Computed values

## SiH3 adsorbed on the Si-terminated C54-TiSi2(111) surface precovered with 8.8 Si atoms/nm², surface cell area 1.36 nm²
RPBE//rev-vdW-DF2 results
remark: the same calculation in rev-vdW-DF2 missed its lab check on clean surfaces
formation energy referenced to gas-phase SiH4 and H2: -0.25 eV
change in adsorption energy relative to the clean surface (positive = weaker binding): -0.27 eV

## O interstitial in amorphous In-Ga-Zn-O (In:Ga:Zn = 1:1:2), at a site where it rests at charge 0 as a peroxide ion, with O bonded to Zn at 1.96 Å, In at 2.16 Å, and O bonded to Zn at 2.00 Å, Zn at 2.25 Å, Fermi level at the conduction band minimum, against ½O2
hybrid DFT (HSE06) results
remark: a learned potential made the glass; not checked against measurements, and a related check on crystals missed; a single hole may be bound too weakly; one site in one model
defect formation energy, q = -1: 0.54 eV